Computed values

Crystal, System, Theory, Si-I distance (forming bond) [Å], Si-I Mayer bond order (forming bond)
transition state for gas-phase ligand exchange between MoO2I2 and SiCl4 to give MoO2ClI and SiCl3I, singlet-state reaction, ωB97X-D3(BJ), 2.66, 0.70